Compound	Space group	System	Method	Calculated band-gap energy [eV]	measured
CuSeS	P2₁3	-	HSE06 hybrid DFT	0.00	CuSeS (phase not stated): band gap = 0 eV (a metal, no gap)
Ba2PbTeO6	I4/m	-	HSE06 hybrid DFT	2.99	-
RbK₄Cl₅	Pmmm	-	r2SCAN+rVV10	4.72	-
Be₄OF₆	P6₃mc	start: r²SCAN	GW (G₀W₀@r2SCAN)	13.47	-
K₄CdBr₆	Im3̄m	-	HSE06 hybrid DFT	4.13	-
RbBr₂F	P4/mmm	-	GW (G₀W₀@r2SCAN)	4.33	-
elpasolite caesium silver bismuth chloride	-	-	GW (G₀W₀@HSE06)	3.77	band gap = 2.77 eV (elpasolite (double perovskite), powder, indirect)
YbSb2O4Cl	Pnc2	-	r2SCAN meta-GGA	0.06	-
CdGaAlTe4	Pc	-	HSE06 hybrid DFT	2.19	-
BaHfP2	R-3m	-	HSE06 hybrid DFT	0.00	-
SiH₃(NH₂)	Cmc2₁	-	r2SCAN+D4	4.65	-
Y₂Au₃Si	Cm	-	r2SCAN meta-GGA	0.00	-
KPt3Ge2	Cmcm	-	r2SCAN meta-GGA	0.00	-
sodium lanthanum titanate	R32	-	HSE06 hybrid DFT	3.65	-
KNbCl₃	P6₃/mmc	-	r2SCAN meta-GGA	1.29	-
BiZrF₇	Cmcm	-	HSE06 hybrid DFT	6.58	-